Computed values

formula  space group  case  theory  result
Ag₃Zr₄  I4/mmm, no. 139  (100) surface, 8.4 Å thick  HSE06  density of states within about 0.2 eV of the Fermi level 0.749 states/eV per atom
ordered In₀.₅Al₀.₅As₀.₅Sb₀.₅  P3m1, no. 156  (11-20) surface, 4.3 Å thick  HSE06  surface energy 0.4 J/m2
Zr₅Si₂As  Fmmm, no. 69  tungsten incorporated on the zirconium sublattice (4-fold site), 1 out of 20  r2SCAN+SOC  density of states within about 0.4 eV of the Fermi level 0.709 states/eV per atom
Ga₂InAsSb₂  Cm, no. 8  -  PET-OMat-S (machine-learned potential)  shear modulus (Hill average) 25.70 GPa; Young's modulus (Hill average) 64.61 GPa; Poisson's ratio (Hill average) 0.257; Vickers hardness (empirical estimate) 3.880 GPa; longitudinal speed of sound in a polycrystal 3.845 km/s; transverse speed of sound in a polycrystal 2.199 km/s